Simulation summary

Compound  System  Functional  Remark  Molecular adsorption energy, E(surface + molecule) − E(surface) − E(molecule) [eV]
clean Ru(0001) surface  (cyclopentadienyl)tris(dimethylamido)hafnium adsorbed on a full inhibitor layer of 1,2,4-triazole (bound by triazole → C2H3N3*; 3.8 per nm²), less one molecule per cell,, 1.57 nm² cell  rev-vdW-DF2//r2SCAN+rVV10  not checked against measurements  -1.04
amorphous SiO2 with 4.1 OH per nm²  tetrakis(dimethylamido)hafnium adsorbed on a full inhibitor layer of butanoic acid (bound by nPrCOOH + OH* → C4H7O2* + H2O; 3.4 per nm²), 1.45 nm² cell  HSE06-D3(BJ)//r2SCAN+rVV10  not checked against measurements; one patch of a glass that a learned potential made; the slab has a lower form  -0.84
amorphous HfO2 surface with an OH density of 6.7 nm⁻²  MoCl5 adsorbed, 1.19 nm² cell  optB88-vdW//r2SCAN+rVV10  not checked against measurements; includes a rearrangement of the surface; one patch of a glass that a learned potential made  -2.71
pristine (100) surface of TiN  MoOCl4 adsorbed on a full inhibitor layer of butanethiol (bound by BuSH → C4H9S* + ½ H2; 5.6 per nm²), less one molecule per cell,, 1.78 nm² cell  r2SCAN+rVV10  not checked against measurements; it binds more strongly between the inhibitors; the adsorbed precursor is ionized, so this holds only at about one per cell; the reference layer relaxed to a lower form  -1.35
clean W(110) surface  HfCl4 adsorbed on a full inhibitor layer of trimethoxy(propyl)silane (bound by Si(nPr)(OMe)3 → SiC5H13O2* + CH2O* + ½ H2; 2.0 per nm²), less one molecule per cell,, 1.48 nm² cell  rev-vdW-DF2//r2SCAN+rVV10  not checked against measurements; the reference layer relaxed to a lower form  -2.34
bare cubic TaN(100), distorted  H2 adsorbed, 1.54 nm² cell  rev-vdW-DF2//r2SCAN+rVV10  not checked against measurements; a structure isn't fully relaxed; its electronic state is in doubt; the ideal slab's distortion is peculiar to this cell  -0.08
amorphous Ta2O5 surface with an OH density of 4.7 nm⁻²  MoOF4 adsorbed, 1.27 nm² cell  ωB97M-V//r2SCAN+rVV10  not checked against measurements; includes a surface proton's move; one patch of a glass that a learned potential made; the slab has a lower form  -1.68
clean Pt(111) surface  MoCl5 adsorbed on a full inhibitor layer of 3-hexyne (bound by hexyne → C6H9* + ½ H2; 3.0 per nm²), less one molecule per cell,, 1.67 nm² cell  optB88-vdW//r2SCAN+rVV10  not checked against measurements  -1.77
amorphous Al2O3 surface with an OH density of 7.2 nm⁻²  bis(cyclopentadienyl)dihydridomolybdenum adsorbed on a full inhibitor layer of aniline (bound by aniline + OH* → C6H6N* + H2O; 4.5 per nm²), less one molecule per cell,, 1.11 nm² cell  HSE06-D3(BJ)//r2SCAN+rVV10  not checked against measurements; one patch of a glass that a learned potential made; the slab has a lower form  -0.76
bare Cu(111)  H2O adsorbed on a full inhibitor layer of 3-hexyne (bound by hexyne → C6H9* + ½ H2; 2.7 per nm²), 1.48 nm² cell  optB88-vdW//r2SCAN+rVV10  r2SCAN+rVV10 missed its lab check on layers' densities and losses  -0.36
clean Mo(110) surface  tricarbonyl(trimethylenemethane)ruthenium adsorbed on a full inhibitor layer of acetic acid (bound by AcOH → C2H3O* + O* + ½ H2; 3.9 per nm²), 1.54 nm² cell  rev-vdW-DF2//r2SCAN+rVV10  not checked against measurements; the inhibitors move aside, over an unknown barrier  -0.39
Si(100)-2×1:H, with a single H on every dimer atom  (cyclopentadienyl)trimethoxohafnium adsorbed, 1.18 nm² cell  ωB97M-V//r2SCAN+rVV10  not checked against measurements  -0.67
amorphous TiO2 surface with an OH density of 4.1 nm⁻²  (2,4-dimethylpentadienyl)(ethylcyclopentadienyl)ruthenium adsorbed, 1.46 nm² cell  rev-vdW-DF2//r2SCAN+rVV10  not checked against measurements; one patch of a glass that a learned potential made  -1.27
amorphous Si3N4 with 4.3 NH2 and 4.3 NH per nm²  tricarbonyl(trimethylenemethane)ruthenium adsorbed on a full inhibitor layer of 2,2,6,6-tetramethyl-3,5-heptanedione (enol) (bound by Hthd + NH2* → C11H19O2* + NH3; 1.7 per nm²), less one molecule per cell,, 1.16 nm² cell  optB88-vdW//r2SCAN+rVV10  not checked against measurements; one patch of a glass that a learned potential made; the reference layer relaxed to a lower form; the slab has a lower form  -0.95
bare Co(0001)  bis(cyclopentadienyl)dihydridomolybdenum adsorbed, 0.84 nm² cell  RPBE//r2SCAN+rVV10  not checked against measurements; crowded by its periodic images; the adsorbed molecule has a nearly broken bond  0.26